Simulation summary

The interstitial-type Frank partial dislocation in GaSb [F-43m] ((111) stacking fault bounded by 1/3⟨111⟩ partials running along ⟨110⟩, minimum-energy core found, arrayed dipoles with a core-to-core spacing of 22 Å) was studied in HSE06 on r2SCAN geometries (remark: not checked against measurements; the cell has little or no gap, so it may not be converged), where its total energy per unit length of dislocation line, E_core + Eel + ESF, Ga/Sb core average equals 0.856 eV/Å.
Within DFT-r2SCAN, the Lomer edge dislocation in ZnSe [F-43m] (Burgers vector 1/2⟨110⟩, line along ⟨110⟩, glide plane (001), lowest core structure found, dipole array with cores 19 Å apart) (remark: not checked against measurements; the crystal between the cell's cores is strongly sheared) is found to have an E_core + Eel per unit length, mean of Se and Zn cores of 1.031 eV/Å, a prelogarithmic energy factor of 0.374 eV/Å and a mean dislocation formation volume per unit length for the Se and Zn cores of 3.9 Å³/Å.
The 30° partial dislocation of Shockley type in ZnTe [F-43m] (Burgers vector 1/6⟨112⟩, line along ⟨110⟩, glide plane (111), core structure: glide set, unreconstructed, dipole array with cores 20 Å apart) was studied in dielectric-dependent r2SCAN hybrid on r2SCAN geometries (remark: not checked against measurements), where its total energy per unit length of dislocation line, E_core + Eel + ESF, Te/Zn core average equals 0.292 eV/Å.
Within r2SCAN on PBEsol geometries, 60° dislocations with b = 1/2⟨110⟩ in Al [Fm-3m] (b ∥ ⟨110⟩ with b = 1/2⟨110⟩, ξ ∥ ⟨110⟩, (111) glide plane, periodic array of dipoles with cores spaced 24 Å) (remark: not checked against measurements) is found to have an E_core + Eel per unit length of dislocation of 0.474 eV/Å.
The 1/2⟨110⟩ edge dislocation in Rh [Fm-3m] (Burgers vector 1/2⟨110⟩, line along ⟨112⟩, glide plane (111), dipole array with cores 24 Å apart) was studied in RPBE on PBEsol geometries (remark: not checked against measurements), where its E_core + Eel per unit length of dislocation equals 1.349 eV/Å.
The 30° partial dislocation of Shockley type in BAs [F-43m] (Burgers vector 1/6⟨112⟩, line along ⟨110⟩, glide plane (111), core structure: glide set, with its core atoms paired along the line, dipole array with cores 16 Å apart) was studied in dielectric-dependent r2SCAN hybrid on r2SCAN geometries (remark: not checked against measurements), where its total energy per unit length of dislocation line, E_core + Eel + ESF, As/B core average equals 0.705 eV/Å.
The perfect basal screw dislocation in GaN [P63mc] (Burgers vector 1/3⟨11-20⟩, line along ⟨11-20⟩, core structure: shuffle set, in the middle of a six-membered ring, dipole array with cores 16 Å apart) was studied in HSE06 on r2SCAN geometries (remark: not checked against measurements), where its E_core + Eel per unit length of dislocation equals 1.385 eV/Å.
Within dielectric-dependent r2SCAN hybrid on r2SCAN geometries, the 90° partial dislocation of Shockley type in ZnS [F-43m] (Burgers vector 1/6⟨112⟩, line along ⟨110⟩, glide plane (111), core structure: glide set, unreconstructed, dipole array with cores 18 Å apart) (remark: not checked against measurements) is found to have a total energy per unit length of dislocation line, E_core + Eel + ESF, S/Zn core average of 0.616 eV/Å.
The perfect screw dislocation in BP [F-43m] (Burgers vector 1/2⟨110⟩, line along ⟨110⟩, lowest core structure found, dipole array with cores 16 Å apart) was studied in dielectric-dependent r2SCAN hybrid on r2SCAN geometries (remark: not checked against measurements; a split core, whose energy depends on the cell; the lowest core is split in two, so its energy depends on the cell), where its E_core + Eel per unit length of dislocation equals 1.658 eV/Å.
The non-dissociated 60° dislocation in CdTe [F-43m] (1/2⟨110⟩(111) slip system, line along ⟨110⟩, most stable core structure found, dipole array with a core–core distance of 22 Å) was studied in dielectric-dependent r2SCAN hybrid on r2SCAN geometries (remark: not checked against measurements; a split core, whose energy depends on the cell), where its E_core + Eel per unit length, mean of Cd and Te cores equals 0.563 eV/Å.
The perfect screw dislocation on the (0001) basal plane of InN [P63mc] (Burgers vector 1/3⟨11-20⟩, line along ⟨11-20⟩, core structure: shuffle set, in the middle of a six-membered ring, dipole array with cores 17 Å apart) was studied in LAK on r2SCAN geometries (remark: not checked against measurements; the cell has little or no gap, so it may not be converged), where its E_core + Eel per unit length of dislocation equals 0.935 eV/Å.
The 90° partial dislocation of Shockley type in AlSb [F-43m] (Burgers vector 1/6⟨112⟩, line along ⟨110⟩, glide plane (111), core structure: glide set, with the single-period reconstruction, dipole array with cores 21 Å apart) was studied in HSE06 on r2SCAN geometries (remark: not checked against measurements; the cell has little or no gap, so it may not be converged; an electronic state is unsure), where its total energy per unit length of dislocation line, E_core + Eel + ESF, Al/Sb core average equals 0.502 eV/Å.
Within dielectric-dependent r2SCAN hybrid on r2SCAN geometries, the perfect basal screw dislocation in AlN [P63mc] (Burgers vector 1/3⟨11-20⟩, line along ⟨11-20⟩, core structure: glide set, reconstructed with a double period, dipole array with cores 15 Å apart) (remark: not checked against measurements) is found to have an E_core + Eel per unit length of dislocation of 2.124 eV/Å.
The ⟨100⟩ edge dislocation in Mo [Im-3m] (Burgers vector ⟨100⟩, line along ⟨011⟩, glide plane (011), dipole array with cores 20 Å apart) was studied in RPBE on PBEsol geometries (remark: not checked against measurements), where its E_core + Eel per unit length of dislocation equals 2.351 eV/Å.
Within dielectric-dependent r2SCAN hybrid on r2SCAN geometries, the perfect 0° (screw) dislocation in BN [F-43m] (b = 1/2⟨110⟩, ξ ∥ ⟨110⟩, most favourable core geometry identified, periodic array of dipoles with cores spaced 13 Å) (remark: not checked against measurements) is found to have an E_core + Eel per unit length of dislocation of 2.731 eV/Å.
The Frank partial of interstitial type in GaAs [F-43m] (Burgers vector 1/3⟨111⟩, line along ⟨110⟩, fault plane (111), core structure: 5/7 ring, with every atom fourfold, dipole array with cores 20 Å apart) was studied in dielectric-dependent r2SCAN hybrid on r2SCAN geometries (remark: not checked against measurements; the cell has little or no gap, so it may not be converged; an electronic state is unsure), where its total energy per unit length of dislocation line, E_core + Eel + ESF, As/Ga core average equals 1.108 eV/Å.
Within dielectric-dependent r2SCAN hybrid on r2SCAN geometries, the interstitial-type Frank partial dislocation in C [Fd-3m] (Burgers vector 1/3⟨111⟩, line along ⟨110⟩, fault plane (111), core structure: 5/7 ring, with every atom fourfold, dipole array with cores 13 Å apart) (remark: not checked against measurements) is found to have an E_core + Eel + ESF per unit length of dislocation of 3.989 eV/Å.
The perfect 60° dislocation in SiC [F-43m] (Burgers vector 1/2⟨110⟩, line along ⟨110⟩, glide plane (111), core structure: Si core: glide set, with a 5/7 ring and its core atoms paired along the line; C core: glide set, with a 5/7 ring and a single period, dipole array with cores 15 Å apart) was studied in dielectric-dependent r2SCAN hybrid on r2SCAN geometries (remark: not checked against measurements), where its E_core + Eel per unit length, mean of C and Si cores equals 2.514 eV/Å.
Within DFT-PBEsol, 60° dislocations with b = 1/2⟨110⟩ in Pt [Fm-3m] (b ∥ ⟨110⟩ with b = 1/2⟨110⟩, ξ ∥ ⟨110⟩, (111) glide plane, periodic array of dipoles with cores spaced 22 Å) (remark: not checked against measurements) is found to have an E_core + Eel per unit length of dislocation of 0.844 eV/Å, a prelogarithmic energy factor of 0.404 eV/Å and a ΔV/L of the dislocation of 2.7 Å³/Å.
60° dislocations with b = 1/2⟨110⟩ in Ir [Fm-3m] (b ∥ ⟨110⟩ with b = 1/2⟨110⟩, ξ ∥ ⟨110⟩, (111) glide plane, periodic array of dipoles with cores spaced 24 Å) was studied in DFT-PBEsol (remark: not checked against measurements), where its E_core + Eel per unit length of dislocation equals 2.120 eV/Å, its prelogarithmic energy factor equals 1.089 eV/Å and its ΔV/L of the dislocation equals 2.8 Å³/Å.
The non-dissociated 60° dislocation in Ge [Fd-3m] (Burgers vector 1/2⟨110⟩, line along ⟨110⟩, glide plane (111), core structure: shuffle set, reconstructed, split or spread over 6 Å, dipole array with cores 18 Å apart) was studied in dielectric-dependent r2SCAN hybrid on r2SCAN geometries (remark: not checked against measurements; the cell has little or no gap, so it may not be converged; a split core, whose energy depends on the cell; an electronic state is unsure), where its E_core + Eel per unit length of dislocation equals 1.006 eV/Å.
The Frank partial of vacancy type in AlP [F-43m] (Burgers vector 1/3⟨111⟩, line along ⟨110⟩, fault plane (111), lowest core structure found, dipole array with cores 19 Å apart) was studied in HSE06 on r2SCAN geometries (remark: not checked against measurements), where its total energy per unit length of dislocation line, E_core + Eel + ESF, Al/P core average equals 1.181 eV/Å.
Within RPBE on PBEsol geometries, 60° dislocations with b = 1/2⟨110⟩ in Cu [Fm-3m] (b ∥ ⟨110⟩ with b = 1/2⟨110⟩, ξ ∥ ⟨110⟩, (111) glide plane, periodic array of dipoles with cores spaced 22 Å) (remark: not checked against measurements) is found to have an E_core + Eel per unit length of dislocation of 0.457 eV/Å.
60° dislocations with b = 1/2⟨110⟩ in Ag [Fm-3m] (b ∥ ⟨110⟩ with b = 1/2⟨110⟩, ξ ∥ ⟨110⟩, (111) glide plane, periodic array of dipoles with cores spaced 25 Å) was studied in RPBE on PBEsol geometries (remark: not checked against measurements), where its E_core + Eel per unit length of dislocation equals 0.309 eV/Å.
Within HSE06 on r2SCAN geometries, the perfect screw dislocation in Si [Fd-3m] (Burgers vector 1/2⟨110⟩, line along ⟨110⟩, lowest core structure found, dipole array with cores 19 Å apart) (remark: not checked against measurements; a split core, whose energy depends on the cell; the lowest core is split in two, so its energy depends on the cell) is found to have an E_core + Eel per unit length of dislocation of 0.846 eV/Å.
The basal ⟨a⟩-type edge dislocation in Zr [P63/mmc] (1/3⟨11-20⟩(0001) slip system, line direction ξ = ⟨1-100⟩, dipole supercell with cores 27 Å apart) was studied in RPBE on PBEsol geometries (remark: not checked against measurements), where its E_core + Eel per unit length of dislocation equals 0.668 eV/Å.
The Lomer edge dislocation in GaP [F-43m] (Burgers vector 1/2⟨110⟩, line along ⟨110⟩, glide plane (001), core structure: 5/7 ring, dipole array with cores 19 Å apart) was studied in DFT-r2SCAN (remark: not checked against measurements; the crystal between the cell's cores is strongly sheared), where its E_core + Eel per unit length, mean of Ga and P cores equals 1.192 eV/Å, its prelogarithmic energy factor equals 0.595 eV/Å and its mean dislocation formation volume per unit length for the Ga and P cores equals 2.8 Å³/Å.
The 30° partial dislocation of Shockley type in InP [F-43m] (Burgers vector 1/6⟨112⟩, line along ⟨110⟩, glide plane (111), core structure: glide set, with its core atoms paired along the line, dipole array with cores 20 Å apart) was studied in HSE06 on r2SCAN geometries (remark: not checked against measurements), where its total energy per unit length of dislocation line, E_core + Eel + ESF, In/P core average equals 0.344 eV/Å.
Within LAK on r2SCAN geometries, the interstitial-type Frank partial dislocation in InAs [F-43m] ((111) stacking fault bounded by 1/3⟨111⟩ partials running along ⟨110⟩, minimum-energy core found, arrayed dipoles with a core-to-core spacing of 22 Å) (remark: not checked against measurements; the cell has little or no gap, so it may not be converged) is found to have a total energy per unit length of dislocation line, E_core + Eel + ESF, As/In core average of 0.833 eV/Å.